Calculated properties

r2SCAN run on tetragonal HfAuMn (I4mm), on the lattice of HfPdMn finished: density of states within about 0.4 eV of the Fermi level = 0.490 states/eV per atom, shear modulus (Hill average) = 61.51 GPa, Young's modulus (Hill average) = 163.6 GPa, largest spin moment on one atom = 3.721 μB, Poisson's ratio (Hill average) = 0.330
optB88-vdW run on Ba2Ru3O8 (C2/m) finished: density of states within about 0.4 eV of the Fermi level = 0.679 states/eV per atom
r2SCAN run on cubic RhPdIn2 (Fm-3m) (remark: doubtful) finished: density of states within about 0.4 eV of the Fermi level = 0.520 states/eV per atom
HSE06 run on Al3B5Sb5As3 (P3m1) finished: density of states within about 0.4 eV of the Fermi level = 0.096 states/eV per atom
r²SCAN+D3(BJ) run on orthorhombic NbW2MoS8 (Pmm2) finished: density of states within about 0.4 eV of the Fermi level = 0.264 states/eV per atom
PBEsol run on rhombohedral Cu2Cr3TaS8 (R-3m), spins 120° order finished: density of states within about 0.4 eV of the Fermi level = 0.284 states/eV per atom, largest spin moment on one atom = 2.368 μB, energy relative to the parallel start = -0.223 meV per Cr atom
PBEsol run on tetragonal Hf8Ru3Au (P4/mmm) finished: density of states within about 0.4 eV of the Fermi level = 0.842 states/eV per atom, shear modulus (Hill average) = 76.45 GPa, Young's modulus (Hill average) = 197.4 GPa, elastic constant C11 = 286.6 GPa, elastic constant C13 = 113.3 GPa, elastic constant C33 = 216.0 GPa
HISS run on hexagonal MgNi2Te3 (P6322), +1.6% biaxial strain in the (0001) plane, other dimensions held finished: density of states within about 0.4 eV of the Fermi level = 0.400 states/eV per atom, energy relative to the unstrained cell = 6.058 meV/atom, mean in-plane stress, positive in tension = 2.832 GPa
rVV10 run on monoclinic V2SnPt2Se10 (Cm) finished: density of states within about 0.4 eV of the Fermi level = 0.441 states/eV per atom, spin polarisation near the Fermi level = 45.15 %, largest spin moment on one atom = 1.363 μB
HSE06 run on orthorhombic TaNbZr2Ti4As4 (Amm2) finished: density of states within about 0.4 eV of the Fermi level = 0.457 states/eV per atom
r2SCAN run on rhombohedral BiSb3S3 (R-3m), +1% biaxial strain in the (0001) plane finished: density of states within about 0.4 eV of the Fermi level = 0.087 states/eV per atom
r²SCAN+rVV10 run on trigonal In3B5N5As3 (P3m1) finished: density of states within about 0.4 eV of the Fermi level = 0.302 states/eV per atom
PBEsol run on orthorhombic MoCoGe (Pnma), at 2 GPa finished: density of states within about 0.4 eV of the Fermi level = 0.924 states/eV per atom
optPBE-vdW run on Bi3InSe6 (R-3m), R-3m order with 0% unlike pairs (remark: doubtful: the cell's symmetry or starting geometry may have kept it from a lower structure) finished: density of states within about 0.4 eV of the Fermi level = 0.117 states/eV per atom
rev-vdW-DF2 run on monoclinic V2S5 (P21/m), -0.5% uniaxial strain along [010] finished: density of states within about 0.4 eV of the Fermi level = 0.247 states/eV per atom, energy relative to the unstrained cell = 0.195 meV/atom, uniaxial stress, positive in tension = -0.589 GPa
vdW-DF-cx run on cubic Co2AgS4 (Fd-3m) finished: density of states within about 0.4 eV of the Fermi level = 0.549 states/eV per atom
TM run on YRu4Si6 (I-42m), -4.5% uniaxial strain along [110] finished: density of states within about 0.4 eV of the Fermi level = 0.362 states/eV per atom
HSE12s run on monoclinic CoRuFe16 (C2/m) finished: density of states within about 0.4 eV of the Fermi level = 0.516 states/eV per atom
r2SCAN run on Sb3Ga3N5As (P3m1) finished: density of states within about 0.4 eV of the Fermi level = 0.200 states/eV per atom
r2SCAN run on Nb7Ni (R-3m), +1% uniaxial strain along [11-20] finished: density of states within about 0.4 eV of the Fermi level = 0.940 states/eV per atom, energy relative to the unstrained cell = 0.669 meV/atom, uniaxial stress, positive in tension = 1.323 GPa
HSE06 run on Ta2Ag9Ni (I4/mmm), I4/mmm order with 56% unlike pairs finished: density of states within about 0.4 eV of the Fermi level = 0.354 states/eV per atom
r2SCAN run on rhombohedral VIn3O6 (R3), spins alternating (10-10) planes (remark: doubtful: the average over energy may be far from the value at the Fermi level itself, and can even change the other way) finished: density of states within about 0.4 eV of the Fermi level = 0.210 states/eV per atom
r²SCAN+SOC run on UAuSb2 (P4/nmm), +3% biaxial strain in the (001) plane finished: density of states within about 0.4 eV of the Fermi level = 0.757 states/eV per atom, largest spin moment on one atom = 2.366 μB, largest orbital moment on one atom, in size = 1.783 μB
r²SCAN+SOC run on monoclinic TaV2Rh3Ni6 (C2/m) finished: density of states within about 0.4 eV of the Fermi level = 0.844 states/eV per atom
rev-vdW-DF2 run on trigonal In2BN2Sb (P3m1) finished: density of states within about 0.4 eV of the Fermi level = 0.139 states/eV per atom
PBEsol run on monoclinic Ag3Rh3Ir6Al4 (Cm), at 4 GPa finished: density of states within about 0.4 eV of the Fermi level = 0.844 states/eV per atom
r2SCAN run on trigonal Ti3Re8Al (P3m1), +1.5% biaxial strain in the (0001) plane (remark: doubtful: the average over energy may be far from the value at the Fermi level itself, and can even change the other way) finished: density of states within about 0.4 eV of the Fermi level = 0.769 states/eV per atom
PBEsol run on B5AlP5As (P3m1), -3% uniaxial strain along [11-20] finished: density of states within about 0.4 eV of the Fermi level = 0.147 states/eV per atom, energy relative to the unstrained cell = 10.67 meV/atom, uniaxial stress, positive in tension = -8.759 GPa
r2SCAN run on tetragonal Sr2Cu2BiSb (P-4m2), on the lattice of Ca2Cu2BiSb finished: density of states within about 0.4 eV of the Fermi level = 0.052 states/eV per atom, shear modulus (Hill average) = 35.35 GPa, Young's modulus (Hill average) = 92.48 GPa, elastic constant C11 = 125.1 GPa, elastic constant C12 = 77.58 GPa, elastic constant C13 = 38.11 GPa
r2SCAN run on orthorhombic Ti2FeIr2PdZnGa (I212121), +2.4% uniaxial strain along [100] finished: density of states within about 0.4 eV of the Fermi level = 0.437 states/eV per atom, spin polarisation near the Fermi level = 2.52 %, largest spin moment on one atom = 1.499 μB
LDA run on monoclinic ZrMo2S8 (C2/m) finished: density of states within about 0.4 eV of the Fermi level = 0.257 states/eV per atom
SOGGA11 run on Y4In2O (P21/m), -2% biaxial strain in the (001) plane finished: density of states within about 0.4 eV of the Fermi level = 0.614 states/eV per atom